First-principles data

crystal, symmetry, theory, ΔHf [eV atom⁻¹]
PdIn2, "R-3m, no. 166", PBEsol, -0.24